Task: estimate the DFT-HSE06 result for YZrB4 (space group P6/mmm).
Answer: density of states within about 0.2 eV of the Fermi level 0.192 states/eV per atom, shear modulus (Hill average) 215.5 GPa, Young's modulus (Hill average) 480.5 GPa, elastic constant C11 512.3 GPa, elastic constant C12 38.26 GPa and elastic constant C13 88.65 GPa

Q: What does DFT (LDA) give for ScLaAgCu (space group F-43m)?
A: The density of states within about 0.2 eV of the Fermi level is 0.971 states/eV per atom.

Task: estimate the DFT-PBEsol result for Ru$_2$Ti (space group Fd-3m, #227).
Answer: density of states within about 0.2 eV of the Fermi level 1.212 states/eV per atom, shear modulus (Hill average) 72.99 GPa, Young's modulus (Hill average) 199.4 GPa, elastic constant C11 315.1 GPa, elastic constant C12 213.8 GPa and elastic constant C44 93.22 GPa

Task: estimate the MGGAC result for MoRu$_4$Nb$_3$ (space group P4/mmm, #123) (lattice parameters set to Nb$_3$W$_4$Mo values).
Answer: density of states within about 0.2 eV of the Fermi level 1.497 states/eV per atom

Task: estimate the optB88-vdW result for Tl$_3$H$_2$F (space group Immm, #71) (at a pressure of 1.5 GPa).
Answer: density of states within about 0.2 eV of the Fermi level 0.075 states/eV per atom

Task: estimate the DFT-r2SCAN result for IrTi (space group Cmcm, #63).
Answer: density of states within about 0.2 eV of the Fermi level 0.774 states/eV per atom and energy relative to the Cmmm structure 6.94 meV/atom

Q: What does LDA (VWN) give for beta1-Cu3Al (space group Fm-3m) (+1% biaxial strain in the (111) plane)?
A: The density of states within about 0.2 eV of the Fermi level is 0.268 states/eV per atom and the mean Fermi velocity is 11.78 10⁵ m/s.

Q: What does DFT-HSE06 give for Ta2Cu (space group P21/m)?
A: The density of states within about 0.2 eV of the Fermi level is 0.614 states/eV per atom.

Task: estimate the DFT-HSE06 result for InCoMn$_2$ (space group P4mm, #99) (remark: doubtful: it relaxed to a cell whose proportions differ from the given one's by over 8%).
Answer: density of states within about 0.2 eV of the Fermi level 0.238 states/eV per atom, spin polarisation near the Fermi level -7.52 % and largest spin moment on one atom 4.487 μB

Task: estimate the DFT-HSE06 result for Nb2Ga (space group I4/mmm).
Answer: density of states within about 0.2 eV of the Fermi level 0.703 states/eV per atom and mean Fermi velocity 3.261 10⁵ m/s

Q: What does DFT-PBEsol give for AlAu$_2$Cd (space group Cm, #8)?
A: The density of states within about 0.2 eV of the Fermi level is 0.245 states/eV per atom, the mean Fermi velocity is 10.51 10⁵ m/s, the shear modulus (Hill average) is 21.17 GPa, the Young's modulus (Hill average) is 59.78 GPa, the Drude plasma energy (mean over directions) is 7.002 eV and the resistivity times mean free path, ρλ (mean over directions) is 12.21 10⁻¹⁶ Ω m².

Task: estimate the DFT (LDA) result for Cu$_4$RuNb (space group F-43m, #216).
Answer: density of states within about 0.2 eV of the Fermi level 0.572 states/eV per atom

Task: estimate the optPBE-vdW result for Pd5Ag (space group P4/mmm).
Answer: density of states within about 0.2 eV of the Fermi level 1.742 states/eV per atom

Task: estimate the SCAN result for HfNbZnIn (space group P4mm).
Answer: density of states within about 0.2 eV of the Fermi level 0.538 states/eV per atom and mean Fermi velocity 4.044 10⁵ m/s

Q: What does DFT (LDA) give for Mo$_5$As$_2$P$_3$ (space group P-6m2, #187) (lattice parameters set to Ta$_5$As$_2$P$_3$ values)?
A: The density of states within about 0.2 eV of the Fermi level is 0.497 states/eV per atom.

Task: estimate the DFT-HSE06 result for Ni5SiAs (space group P4/mmm) (+1% uniaxial strain along [001], other dimensions held).
Answer: density of states within about 0.2 eV of the Fermi level 0.383 states/eV per atom, energy relative to the unstrained cell 0.924 meV/atom and uniaxial stress, positive in tension 2.563 GPa